Computed values

| Compound | System | Functional | Remark | Result |
|---|---|---|---|---|
| Mg-doped antipolar orthorhombic Pbca Hf₀.₅Zr₀.₅O₂ with 3.12% Mg on the cation sites and 1.56% charge-compensating O vacancies on the O sites | lattice-matched to the polar phase's (001) plane under +3% biaxial strain, own minimum-energy orientation, cation disorder from a single Zr₁₆Hf₁₅MgO₆₃ SQS | HSE06 on r2SCAN+rVV10 geometries | not checked against measurements | calculated VBM–CBM gap (counting any defect levels) 5.44 eV |
| wurtzite GaN with 25% Mg and 25% Ge on the cation sublattice | fully relaxed, single Ga₂₄Mg₁₂Ge₁₂N₄₈ SQS | HSE06 on r2SCAN+rVV10 geometries | this method missed its lab check | calculated VBM–CBM gap (counting any defect levels) 2.45 eV |
| wurtzite ZnO with substitutional Li on 4.17% of cations, charge-compensated by O vacancies on 2.08% of the O sublattice | fully relaxed, single Zn₄₆Li₂O₄₇ SQS | HSE06 on r2SCAN+rVV10 geometries | this method missed its lab check | calculated VBM–CBM gap (counting any defect levels) 2.51 eV |
| Ca/Mo-codoped ZrO₂ in the antipolar Pbca phase, 6.25 cation% Ca and 6.25 cation% Mo | fully relaxed, single Zr₂₈Ca₂Mo₂O₆₄ SQS | GGA-PBEsol | not checked against measurements | calculated VBM–CBM gap (counting any defect levels) 1.96 eV |
| polar orthorhombic (Pca21) HfO2 with Y on 12.5% of the cation sites and compensating vacancies on 3.12% of the O sites | (111) film at +2% biaxial strain, one quasi-random Hf28Y4O62 cell, uniform polarization reversal through the tetragonal structure | HSE06 on r2SCAN+rVV10 geometries | - | calculated VBM–CBM gap (at the transition state) 5.52 eV |
| monoclinic (P21/c) HfO2 with Sc on 6.25% of the cation sites and P on 6.25% of the cation sites | stress-free, one quasi-random Hf28Sc2P2O64 cell | HSE06 on r2SCAN+rVV10 geometries | not checked against measurements | calculated VBM–CBM gap (counting any defect levels) 5.56 eV |
| Sb-doped layered hexagonal AlN (8.33% of cation sites, layers held flat) | fully relaxed, single Al₄₄Sb₄N₄₈ SQS | HSE06 on r2SCAN+rVV10 geometries | this method missed its lab check | calculated VBM–CBM gap (counting any defect levels) 1.29 eV |
| cubic zinc-blende GaN with 16.7% of the cations substituted by Li and 16.7% by Ta | fully relaxed, single Ga₃₂Li₈Ta₈N₄₈ SQS | HSE06 on r2SCAN+rVV10 geometries | this method missed its lab check | calculated VBM–CBM gap (counting any defect levels) 1.94 eV |
| polar orthorhombic (Pca21) Hf0.5Zr0.5O2 with Sc on 3.12% of the cation sites and H on 1.56% of the anion sites | stress-free, one quasi-random Zr16Hf15ScO63H cell, uniform polarization reversal through the tetragonal structure | HSE06 on r2SCAN+rVV10 geometries | - | calculated VBM–CBM gap (at the transition state) 5.70 eV |
| a CuInP2S6-type monolayer of AgGaP2S6 | relaxed from a polar start | HSE06 on r2SCAN+rVV10 geometries | not checked against measurements; it has no polar well | calculated VBM–CBM gap 2.41 eV |
| MoSSe/MoSSe bilayer (AbA BcB, bottom layer S-Mo-Se, top layer Se-Mo-S, both read upward) | out-of-plane pressure of 2 GPa, stacking labeled bottom to top, anions in uppercase | r2SCAN+rVV10 | not checked against measurements | calculated VBM–CBM gap 1.33 eV |
| ZrO₂:Sr,W (6.25 and 6.25 cat%, respectively) in the monoclinic P21/c phase | fully relaxed, single Zr₂₈Sr₂W₂O₆₄ SQS | r²SCAN | not checked against measurements | calculated VBM–CBM gap (counting any defect levels) 2.90 eV |
| tetragonal (P42/nmc) ZrO2 with Sn on 6.25% of the cation sites | clamped to the polar phase's (001) plane at 0% biaxial strain, in its own lowest orientation, one quasi-random Zr30Sn2O64 cell | HSE06 on r2SCAN+rVV10 geometries | not checked against measurements | calculated VBM–CBM gap (counting any defect levels) 5.69 eV |
| wurtzite AlN with Ga on 12.5% of the cation sites and Gd on 12.5% of the cation sites | stress-free, one quasi-random Al36Ga6Gd6N48 cell | HSE06 on r2SCAN+rVV10 geometries | this method missed its lab check; 4f levels left out | calculated VBM–CBM gap (counting any defect levels) 4.30 eV |
| Be-doped antipolar orthorhombic Pbca ZrO₂ with 3.12% Be on the cation sites and 1.56% charge-compensating O vacancies on the O sites | lattice-matched to the polar phase's (111) plane under 0% biaxial strain, own minimum-energy orientation, cation disorder from a single Zr₃₁BeO₆₃ SQS | r2SCAN+rVV10 | not checked against measurements | calculated VBM–CBM gap (counting any defect levels) 4.20 eV |
| tetragonal polymorph of ZrO₂ (P42/nmc) with 6.25% of its cation sites taken by Ca and 12.5% by Ta | fully relaxed, single Zr₂₆Ta₄Ca₂O₆₄ SQS | DFT-LDA | not checked against measurements | calculated VBM–CBM gap (counting any defect levels) 3.49 eV |